Computed values

rock-salt magnesium selenide in Fm3̄m by DD-r2SCANH with spin-orbit coupling → excess of the least direct gap over the band gap by DD-r2SCANH 1.02 eV
Ga₂AlS₄ in R3̄m by DD-r2SCANH with spin-orbit coupling → excess of the least direct gap over the band gap by DD-r2SCANH 0.21 eV
Ba₂Ca₃Si₂N₆ in C2/m by DD-r2SCANH with spin-orbit coupling → excess of the least direct gap over the band gap by DD-r2SCANH 0.15 eV
famatinite-type InGa₃N₄ by DD-r2SCANH with spin-orbit coupling → excess of the least direct gap over the band gap by DD-r2SCANH 0.00 eV
BaHgSe2 in Pca21 by DD-r2SCANH with spin-orbit coupling → excess of the least direct gap over the band gap by DD-r2SCANH 0.00 eV
CuBe₃AlO₅ in R3m by DD-r2SCANH with spin-orbit coupling → excess of the least direct gap over the band gap by DD-r2SCANH 0.05 eV
Al2WO6 in P-31m by DD-r2SCANH with spin-orbit coupling → excess of the least direct gap over the band gap by DD-r2SCANH 0.51 eV
Cu₂SiO₃ in Cmc2₁ by DD-r2SCANH with spin-orbit coupling → excess of the least direct gap over the band gap by DD-r2SCANH 0.03 eV